Formula & Case & Method & Remark & Result \\
\hline
Ar/1H-WSe$_{2}$ (one Ar atom, pristine free-standing monolayer) & - & transition-state theory on HSE06-D3(BJ) on r2SCAN+rVV10 geometries & not checked against measurements; bonds of the sheet break open; new bonds form within the sheet; assumes that the spin changes freely; rough, by a factor of ten or more; no tunnelling & log10 of the rate of crossing the barrier through the sheet in s⁻¹ (per opening, from the gas at 1 bar, 25 °C) -160.9; log10 of the rate of crossing the barrier through the sheet in s⁻¹ (per opening, from the gas at 1 bar, 400 °C) -68.0 \\
zinc blende GaN with Zn on 16.7% of the cation sites and Ge on 16.7% of the cation sites & stress-free, one quasi-random Ga32Zn8Ge8N48 cell & PBEsol & not checked against measurements & lattice constant a 4.501 Å \\